Calculated properties

Crystal & Case & Theory & Remark & Adsorption-induced change in vacuum level, ΔE$_{vac}$ [eV] & Absolute Hirshfeld spin moment of the adsorbate [Bohr magnetons] \\
\hline
atomic Cl on the (2×1)-reconstructed silicon (100) surface whose dimers each carry one OH and one H, with OH always on the same side of the row & coverage 0.85 per nm² & r2SCAN+rVV10 & a bond of the surface opens & 0.08 & 0.07 \\